We ran PBEsol on MnMgSeTe in Pm and found that its distance from tellurium to the closest atom in its first coordination shell is 2.810 Å and its longest Te bond length in the first coordination shell is 2.940 Å.

We ran PBE+U on Mg3MnV8O16 in Cm and found that its net magnetization is 0.18 μB per atom.

We ran PBEsol on Cu2NiRu in Pmm2 and found that its near-Fermi-level density of states (DOS, window half-width ≈ 0.2 eV) is 1.104 states/eV per atom and its average Fermi velocity is 2.255 10⁵ m/s.

When GaIn2P3 in P3m1 (under biaxial strain of -1% in the (0001) plane) is calculated with WC, the theoretical bandgap is 0.36 eV.

When Si2GeO6 in C222 (-2% biaxial strain in the (010) plane) is calculated with mBJ, the effective mass of electrons is 0.64 m_0.

We ran PBEsol on ordered CdS0.375Te0.625 in P3m1 (+1% [0001] uniaxial strain) and found that its V/N is 30.6 Å³ per atom.

When GaScB2N4 in Amm2 (+0.5% [010] uniaxial strain) is calculated with PBEsol, the V/N is 9.0 Å³ per atom.

When cobalt aluminide (CoAl) in P2_13 is calculated with PET-MAD-S 1.6 (machine-learned potential), the V/N is 11.8 Å³ per atom.

We ran PBE on Sn5Si3C2 in Cm and found that its near-Fermi-level density of states (DOS, window half-width ≈ 0.2 eV) is 0.357 states/eV per atom.

We ran PBE on AlIn2As3 in I-4m2 and found that its bulk modulus K is 54 GPa.

When MnCr3Si4 in R3 (+1.6% biaxial (0001) strain at constant perpendicular cell length) is calculated with LAK (remark: doubtful), the highest spin moment of any atom is 2.173 μ_B.

We ran rev-vdW-DF2 on ordered WSe0.75Te1.25 in P3m1 and found that its V/N is 23.5 Å³ per atom.